Computed values

At the DFT-PBEsol level, As incorporated on the Si sublattice (site 2 of 2) in trigonal Ge3Si (P3m1, trigonal) (1-in-8 replacement) shows an energy of substitution of 0.27 eV.
At the DFT-PBE level, the (100) surface of Fe2Co5 (C2/m) (4.1 Å film) shows a work function of 4.46 eV.